DFT results

Task: estimate the PET-MAD-S 1.6+D3(BJ) (machine-learned potential) result for Al$_{2}$GaB$_{3}$P$_{6}$ (Cm, No. 8).
Answer: cell volume per atom 15.6 Å^3/atom

Task: estimate the PBEsol result for substitutional Ta on the Zr site (Ta$_{\mathrm{Zr}}$) in HfZr$_{2}$Ti$_{2}$N$_{5}$ (C2/m, No. 12) (with 25% tantalum).
Answer: density of electronic states g(E) within roughly 0.4 eV on either side of the Fermi level 0.383 states/eV per atom

Q: What does HSE06 give for the (100) surface of SiSn (Pmma, No. 51) (film thickness: 12.4 Å, termination: H)?
A: The ionization potential (IP) is 4.78 eV.

Q: What does PBEsol give for the (001) surface of TiSiGe (P2/c, No. 13) (4.2 Å slab)?
A: The electron work function is 3.86 eV.

Q: What does PBE give for B3 AlAs?
A: The a-axis lattice constant is 5.733 Å, the theoretical density is 3.592 g/cm^3, the avg. NN distance r$_{NN}$ is 2.482 Å and the average distance from Al to its 4 nearest neighbors is 2.482 Å.
When it is measured, a = 5.7 Å (zinc blende) and the density is 3.76 g/cm³ (zincblende, calculated from lattice parameter).

Task: estimate the HSE06@PBE result for the (10$\bar{1}$0) surface of wurtzite GaN (P6$_{3}$mc, No. 186) (5.5 Å slab).
Answer: ionization potential (IP) 6.62 eV
Measurements on GaN (P63mc) find an ionisation energy of 7.5 eV (p-type; sum of electron affinity and band gap).

Task: estimate the LAK result for a neutral Te vacancy (V$_{\mathrm{Te}}$) (site 4 of 4) in SnGe$_{4}$STe$_{4}$ (Cm, No. 8) (relative to the pure elements, supercell of 30 atoms) (remark: doubtful: it includes the strain energy of another functional's geometry).
Answer: defect formation energy 1.88 eV

Q: What does PBE give for substitutional Sn on the Sc site (Sn$_{\mathrm{Sc}}$) in Y$_{2}$ScInN$_{4}$ (R$\bar{3}$m, No. 166) (site fraction 1/4)?
A: The calculated width of the largest electronic gap close to E$_{F}$ is 1.007 eV and the calculated HOMO-LUMO energy gap ΔE$_{HL}$ is 0.000 eV.

Task: estimate the PBE result for substitutional Sn on the Ga site (Sn$_{\mathrm{Ga}}$) in In$_{3}$GaAs$_{4}$ (P$\bar{4}$3m, No. 215) (site fraction 1/4).
Answer: a-axis lattice constant 6.124 Å, doped-site bond distance d$_{avg}$, averaged over the 4 nearest neighbours 2.713 Å and relative change in mean atomic volume 2.171 %

Task: estimate the PBE result for TiIrSi$_{2}$ (Pmn2$_{1}$, No. 31).
Answer: E$_{form}$ -0.59 eV atom⁻¹

Q: What does PBEsol give for the (10$\bar{1}$0) surface of BaTaS$_{3}$ (P6$_{3}$/mmc, No. 194) (18.0 Å slab) (remark: doubtful: it includes the strain energy of another functional's geometry)?
A: The surface energy is 0.34 J/m².

Q: What does rev-vdW-DF2 give for a neutral Mo vacancy (V$_{\mathrm{Mo}}$) (site 1 of 2) in WMo$_{3}$Te$_{8}$ (Imm2, No. 44) (relative to the pure elements, supercell of 24 atoms)?
A: The defect formation energy is 2.92 eV.